Ca2(SO3)(SO4) in No. 2 by DFT-r2SCAN -> 3p orbital population per S atom (occupied states) 1.6, DOS-weighted average of E − E_VBM over occupied S 3p states -6.15 eV, 2p orbital population per O atom (occupied states) 5.0, DOS-weighted average of E − E_VBM over occupied O 2p states -3.89 eV